Computed values

Compound & Case & Theory & E$_{vac}$ − E$_{VBM}$ [eV] \\
\hline
Ge$_{2}$N$_{2}$O & thin (110)-oriented layer, approx. thickness 9 Å, As instead of the outermost N & DFT-PBE & 5.34 \\